Calculated properties

Crystal  Space group  System  Method  Remark  net reaction energy per atom removed [eV]
GaF3(01-12) at its fivefold site  -  reaction Ga* + 3 F* + 3 Sn(acac)2(g) → Ga vacancy + Ga(acac)3(g) + 3 SnF(acac)(g) at a top Ga atom (originally bonded to 5 F), lateral cell area of 2.01 nm²  rev-vdW-DF2//r²SCAN+rVV10  r2SCAN+rVV10 missed its lab check on which materials etch  2.05
MgCl2(10-14) facet  -  reaction Mg* + 2 Cl* + C2H6(g) → Mg vacancy + MgCl(C2H5)(g) + HCl(g) at a top Mg atom (originally bonded to 5 Cl), lateral cell area of 1.56 nm²  RPBE//r²SCAN+rVV10  r2SCAN+rVV10 missed its lab check on which materials etch  4.23
amorphous Al2O3 with 7.2 F per nm²  -  reaction Al* + 3 F* + 3 Si(CH3)3(OCH3)(g) → Al vacancy + Al(OCH3)3(g) + 3 SiF(CH3)3(g) at a top Al atom (originally bonded to 2 O and 2 F), 1.11 nm² cell  HSE06-D3(BJ)//r²SCAN+rVV10  r2SCAN+rVV10 missed its lab check on which materials etch; one patch of a glass that a learned potential made; the surface is metastable, as it has a lower form  3.16
fluorinated monoclinic HfO2(-111), with 18.3 F per nm²  -  reaction Hf* + 4 F* + TMEDA(g) → Hf vacancy + HfF4(TMEDA)(g) (TMEDA = tetramethylethylenediamine) at a top Hf atom (originally bonded to already come out onto the surface, 6.3 Å from its site, and has 6 F), in a rebuilt form of the surface, 1.31 nm² cell  r²SCAN+rVV10  not checked against measurements; the surface has many rebuilt forms, and lower ones may exist; the surface is metastable, as it has a lower form  0.69
fluorinated anatase TiO2 (101) slab with 10.3 F atoms per square nanometre  -  reaction Ti* + 4 F* + SiCl4(g) → Ti vacancy + TiF3Cl(g) + SiFCl3(g) at a top Ti atom (originally bonded to 4 O and 2 F), lateral cell area of 1.16 nm²  HSE06-D3(BJ)//r²SCAN+rVV10  r2SCAN+rVV10 missed its lab check on which materials etch  3.37
Ru(0001) with an adatom  -  reaction Ru* + 3 Hacac(g) → Ru(acac)3(g) + 1.5 H2(g) at the added Ru atom (originally bonded to 3 Ru), 1.57 nm² cell  RPBE//r²SCAN+rVV10  not checked against measurements; its electronic state is in doubt  0.03
fluorinated β-Ga2O3(010) with 11.6 F/nm²  -  reaction Ga* + 3 F* + 3 CH3SH(g) → Ga vacancy + Ga(SCH3)3(g) + 3 HF(g) at a top Ga atom (originally bonded to 3 F and 2 O), lateral cell area of 1.37 nm²  RPBE//r²SCAN+rVV10  r2SCAN+rVV10 missed its lab check on which materials etch; the surface is metastable, as it has a lower form  1.91
Ni bulk  Fm-3m  etch reaction Ni(s) + 2 Hhfac(g) → Ni(hfac)2(g) + H2(g)  r²SCAN+rVV10  a structure isn't fully relaxed; another spin state is close in energy  0.16
ZnCl2 (bulk)  Pna21  etch reaction ZnCl2(s) + HNMe2(g) → ZnCl(NMe2)(g) + HCl(g)  HSE06-D3(BJ)//r²SCAN+rVV10  only r2SCAN+rVV10 has a lab check's verdict  2.92
Co(0001) with an adatom  -  reaction Co* + CH3COOH(g) → Co(CH3COO)(g) + 0.5 H2(g) at the added Co atom (originally bonded to 3 Co), 1.31 nm² cell  rev-vdW-DF2//r²SCAN+rVV10  not checked against measurements; its electronic state is in doubt  2.83
CuCl2(001)  -  reaction Cu* + 2 Cl* + CH3CN(g) → Cu vacancy + CuCl2(CH3CN)(g) at a top Cu atom (originally bonded to 4 Cl), 1.67 nm² cell  rev-vdW-DF2//r²SCAN+rVV10  not checked against measurements; a lower magnetic state may exist; its electronic state is in doubt  2.06
α-AlF3(11-20)  -  reaction Al* + 3 F* + 2 SiH4(g) → Al vacancy + AlH2F(g) + 2 SiH3F(g) at a top Al atom (originally bonded to 5 F), 1.39 nm² cell  r²SCAN+rVV10  this method missed its lab check on which materials etch  5.43
HfF4(100)  -  reaction Hf* + 4 F* + 2 HBr(g) → Hf vacancy + HfF2Br2(g) + 2 HF(g) at a top Hf atom (originally bonded to 6 F), 1.52 nm² cell  ωB97M-V//r²SCAN+rVV10  r2SCAN+rVV10 missed its lab check on which materials etch  4.05
YF3 (bulk)  Pnma  etch reaction YF3(s) + 2 H2(g) → YH2F(g) + 2 HF(g)  r²SCAN+rVV10  -  9.70
fluorinated (111) facet of bixbyite Y2O3 carrying 3.1 F per square nanometre  -  reaction Y* + 3 F* + 2 SiCl4(g) → Y vacancy + YFCl2(g) + 2 SiFCl3(g) at a top Y atom (originally bonded to 3 O and 3 F), lateral cell area of 1.94 nm²  r²SCAN+rVV10  this method missed its lab check on which materials etch  7.69
ScF3(100) at its sixfold site  -  reaction Sc* + 3 F* + 3 CH4(g) → Sc vacancy + Sc(CH3)3(g) + 3 HF(g) at a top Sc atom (originally bonded to 6 F), 1.62 nm² cell  rev-vdW-DF2//r²SCAN+rVV10  r2SCAN+rVV10 missed its lab check on which materials etch; includes a rearrangement of the surface; the vacancy's form may be peculiar to r2SCAN+rVV10  12.35